{"compound": "octafluorocyclobutane adsorbed on bare CoSi2(111), ending in a Si-Co-Si trilayer", "system": "coverage 0.91 per nm², intact", "method": "rev-vdW-DF2", "remark": "not checked against measurements", "adsorption energy (negative if bound) [eV]": -0.27}
{"compound": "amorphous ternary oxide containing gallium and zinc in a mole ratio of 1 to 1", "system": "Zn atom (with a share of the trapped electrons; neighbours O at 1.98, 1.98 and 2.29 Å; nearest metal Zn at 2.51 Å; 2.93 Å from the defect) at interstitial H (charge -1; as a hydroxyl; nearest metals Ga at 2.3 Å, Zn at 2.5 Å, Zn at 2.8 Å, Zn at 2.9 Å and Zn at 3.0 Å)", "method": "HSE06 ΔSCF on r2SCAN geometries", "remark": "not checked against measurements; a learned potential made the glass; metals trap two of the electrons, and in HSE06 such forms are almost never as stable as charge +1; includes a lasting rearrangement of the glass; without the cell's charged background, about 0.2 eV higher per unit of positive charge", "core-level Zn 2p binding-energy shift (relative to its element's mean in the defect-free film) [eV]": 0.10}